Calculated properties

harmonic transition-state theory on RPBE//rev-vdW-DF2 gives the reaction Ru(EtCp)(dmpd)* + O* → Ru(dmpd)* + cyclo[C(CH2CH3)(O)CHCHCHCH]* on Ru(0001) (dmpd: 2,4-dimethylpentadienyl) (remark: an adsorbed state has a lower form, perhaps behind a barrier; a lower path, on which other bonds change too, may exist; a lower minimum lies just before the saddle; only an estimate, as no saddle converged) a log10 of the forward reaction rate per site in s⁻¹ at unit coverages and 200 °C of -15.2, a log10 of the forward reaction rate per site in s⁻¹ at unit coverages and 300 °C of -10.0 and a log10 of the forward reaction rate per site in s⁻¹ at unit coverages and 400 °C of -6.4.
transition-state theory on rev-vdW-DF2//r2SCAN+rVV10 predicts that the reaction MoO2Cl2 → MoO2Cl* + Cl* at a full inhibitor layer of butylamine (bound by BuNH2 → C4H10N* + ½ H2; 5.9 per nm²), less one molecule per cell, on pristine Mo(110) (surface cell area 1.54 nm², p = 10 Pa) (remark: not checked against measurements; from a constrained structure, not a true saddle; the adsorbed precursor is ionized, so this holds only at about one per cell; the inhibitors move aside, over an unknown barrier; the rate leaves out the wait in a deeper state, so may be far too fast; the top may be a constrained point on the way into the layer; with estimated vibrations) has a common logarithm of the net per-site reaction rate in s⁻¹ at 250 °C, competition from other reactions ignored of -7.1, a common logarithm of the net per-site reaction rate in s⁻¹ at 400 °C, competition from other reactions ignored of -5.6 and a common logarithm of the net per-site reaction rate in s⁻¹ at 550 °C, competition from other reactions ignored of -4.6.
r2SCAN+rVV10//rev-vdW-DF2 gives scission of surface-bound CH3C(O)NCH into surface-bound CH3C(O)N and CH on Ni(111) (remark: not checked against measurements) a reaction energy E_rxn, non-interacting separate adsorbates of -0.39 eV.
rev-vdW-DF2//r2SCAN+rVV10 gives the reaction PCl3(g) → PCl2* + Cl* (dissociative adsorption) at two neighbouring rebonded atoms at a step's foot (bare Si and bare Si) on stepped silicon (001)-(2×1) surface, rebonded SB edge structure, all other surface sites capped by H (A = 4.73 nm² per surface cell) (remark: not checked against measurements) a reactant adsorption energy (negative if bound) of -1.67 eV and a ΔE_rxn from the separated reactants to the product of -3.35 eV.
scalar-relativistic r2SCAN gives an isolated pair of neutral Cr and Ir atoms (lowest electronic state found) an E(next) − E(lowest) for the electron configurations found at R = 1.5 Å of 0.89 eV, an E(next) − E(lowest) for the electron configurations found at R = 1.6 Å of 0.74 eV, an E(next) − E(lowest) for the electron configurations found at R = 1.8 Å of 0.31 eV and an E(next) − E(lowest) for the electron configurations found at R = 2 Å of 0.03 eV.
r²SCAN predicts that Se at the O position in wurtzite zinc oxide in P63mc, no. 186 (in the q = +2 charge state) (remark: such values missed their lab check, which had only other elements) has an initial-state shift in Zn 2p core-electron binding energy (ΔCEBE) from its perfect-crystal value, for a single atom 2.4 Å from the defect center of 1.42 eV, a ΔE_B(Zn 2p) relative to the perfect crystal (initial state, mean of 2 atoms 2.5 Å from the defect centre) of 1.54 eV, an initial-state shift in Zn 2p core-electron binding energy (ΔCEBE) from its perfect-crystal value, for a single atom 2.6 Å from the defect center of 1.61 eV, an initial-state shift in Zn 2p core-electron binding energy (ΔCEBE) from its perfect-crystal value, for a single atom 3.3 Å from the defect center of 1.11 eV, an initial-state shift in Zn 2p core-electron binding energy (ΔCEBE) from its perfect-crystal value, for a single atom 3.4 Å from the defect center of 1.11 eV and an initial-state shift in Zn 2p core-electron binding energy (ΔCEBE) from its perfect-crystal value, for a single atom 5.0 Å from the defect center of 1.68 eV.
CCSD(T)//PBE0-D3(BJ) predicts that the gas-phase reaction TeH(NCO) → TeH + NCO (remark: not checked against measurements; spin-orbit coupling is treated only roughly) has a bond strength as the dissociation enthalpy at T = 298 K of 234.2 kJ/mol.
r2SCAN+rVV10 gives the reaction O-H* + Ru(EtCp)(dmpd) → O-Ru(EtCp)* + Hdmpd (Ru(EtCp)(dmpd) = (2,4-dimethylpentadienyl)(ethylcyclopentadienyl)ruthenium) at a full inhibitor layer of (dimethylamino)trimethylsilane (bound by SiMe3(NMe2) + H* → SiC3H9* + C2H7N; 2.8 per nm²) on a-SiO2 (4.1 OH/nm²) (A = 1.45 nm² per cell) (remark: not checked against measurements; from a constrained structure, not a true saddle; one patch of a glass that a learned potential made; the slab has a lower form) a ΔE‡ relative to the separated reactants of 2.18 eV, an activation barrier from the adsorbed state of 2.76 eV and a transition-state energy difference between the inhibited and uninhibited surfaces (inhibited − uninhibited, each at its best site) of 2.74 eV.
transition-state theory on ωB97M-V//r2SCAN+rVV10 with a CCSD(T) cluster correction gives the reaction PH3(g) + H* → PH2* + H2(g) (exchange with a surface group; the two bonds swap partners) at a surface Sn atom next to Ge on H-covered Ge(001)-2×1 (2.56 nm² cell) (remark: not checked against measurements) a log₁₀ of the rate of crossing the barrier from the gas, per free site, in s⁻¹, at p = 1 Torr and T = 300 °C of -13.4, a log₁₀ of the rate of crossing the barrier from the gas, per free site, in s⁻¹, at p = 1 Torr and T = 400 °C of -10.9, a log₁₀ of the rate of crossing the barrier from the gas, per free site, in s⁻¹, at p = 1 Torr and T = 500 °C of -9.1, a log₁₀ of the first-order rate constant for reaction from the adsorbed state, in s⁻¹, at 300 °C of -6.1 and a log₁₀ of the first-order rate constant for reaction from the adsorbed state, in s⁻¹, at 400 °C of -3.4.
GGA-PBEsol gives S_Mo at the (112)[1-10] STGB in C11b MoSi2 (boundary loaded with 1.22 solute atoms per nm²) (remark: not checked against measurements) an energy of segregation from the same kind of site in bulk MoSi2 to the most stable site (negative if bound) of -2.02 eV.
PBEsol ΔSCF on r2SCAN geometries gives an O atom (bonded to 4 Hf at 2.06 to 2.56 Å; 3.8 Å into the amorphous HfO2 from the electrode's outer plane) in a stack of TaN(001)/a-HfO2/TaN(001) stack with 4.8 extra O atoms per nm² (remark: atoms' shifts narrowly missed their lab check; one small model of the interface; the stack has a lower, rebuilt form; the oxide's binding energies are probably too high) an O 1s core-electron binding energy (CEBE) from the Fermi level, with one-line calibration to experiment of 531.46 eV.
r2SCAN+rVV10//rev-vdW-DF2 predicts that the reaction Al(CH3)3* → Al(CH3)2* + CH3* on Al-terminated RuAl(100) precovered with 6.5 CH3 per nm² (1.07 nm² cell) (remark: the same calculation in rev-vdW-DF2 missed its lab check on clean surfaces' barriers; the layer rearranges into a higher form than its reference, and a lower one may exist; only an estimate, as no saddle converged; it binds differently on the clean surface) has a ΔE_TS relative to the clean surface (gas-phase reference for both) of 1.28 eV.
RPBE predicts that Rh5/Pt(111) (putative global minimum, unreacted with the surface) (remark: the same calculation in r2SCAN+rVV10 missed its lab check) has an E_b/n relative to isolated adatoms (positive = attractive) of 0.53 eV, an E_detach (one atom to an isolated adatom) of 0.79 eV, an E_form per atom (vs. bulk metal) of 0.86 eV, a binding energy per atom relative to free atoms (positive = bound) of 4.13 eV and an energy to split into supported clusters of 3 and 2 atoms of 0.88 eV.
PW6B95-D3(BJ)//ωB97X-D3(BJ) gives the protolytic cleavage of a ligand from MoF6 by HN(CH3)2 yielding Mo(N(CH3)2)F5 and HF in the gas phase (remark: the same calculation in ωB97M-V missed its lab check on activation energies) a ΔH‡ (298 K, singlet path, vs. separated reactants) of 44.9 kJ/mol.
DD-PBE0 gives amorphous indium zinc oxide (1:5 In:Zn) with one O replaced by F (4-fold O site, pre-defect Zn–O distances 1.93/1.99/2.04/2.07 Å) (remark: a learned potential made the glass; not checked against measurements; one site in one model) an energy of the oxygen vacancy filling reaction with half a molecule of F2 (defect charge 0 unfilled and +1 filled, Fermi level at the conduction band minimum, negative if favoured) of -4.56 eV and an energy of the oxygen vacancy filling reaction with half a molecule of F2 (defect charge +2 unfilled and +1 filled, Fermi level at the conduction band minimum, negative if favoured) of -4.30 eV.
PBEsol ΔSCF on r2SCAN+rVV10 geometries gives a Hf atom (bonded to 4 Cl, and to 2 F of the surface) of intact adsorbed HfCl4 on AlN(10-10), with one F on each top Al and one H on each top N (coverage 1.08 per nm²) (remark: not checked against measurements; less sure for a transition metal in a compound) a ΔE_B(Hf 4f7/2) relative to Hf bound to 4 Cl in HfCl4(g) of -1.23 eV.